Computed values

a-SiO2 with 4.1 surface OH sites per nm², band of the Si-O stretch of OH bonded to Si (the higher in wavenumber of 2 such; one mode per cell) at the reacting site before the step O-H* + O-HfCl3* → (O)2HfCl2* + HCl (earlier: HfCl4 binds at O-H and loses Cl as HCl), computational cell 1.5 nm² in area by r2SCAN+rVV10 (remark: one small patch, and a learned potential made the glass) => d_avg of the bonds involved in the stretching mode 1.590 Å, Cartesian interatomic force constant along the bond 32.8 eV/Å², portion of the band attributable to the stated motion 70 %
bare Ru(0001), band of the Si-H stretch of SiH bonded to three Ru (one mode per cell) at the reacting site after the step SiH3* → SiH2* + H* (earlier: SiH4 dissociates at its bond to H), 1.0 nm² cell by rev-vdW-DF2 (remark: other bonds also changed, which the equation doesn't show; the product may have lower forms) => d_avg of the bonds involved in the stretching mode 1.503 Å
(0001) face of beta-Si3N4 carrying 6.0 NH2 sites and 6.0 NH sites per nm², band of the antisymmetric N-H stretch of weakly hydrogen-bonded NH2 bonded to Si (the higher in wavenumber of 2 such; one mode per cell) at the reacting site after the step N-H* + HfI4 → N-HfI3* + HI, computational cell 1.5 nm² in area by r2SCAN+rVV10 (remark: the product may have lower forms) => d_avg of the bonds involved in the stretching mode 1.008 Å, Cartesian interatomic force constant along the bond 42.8 eV/Å², d_HB(H···N) 2.30 Å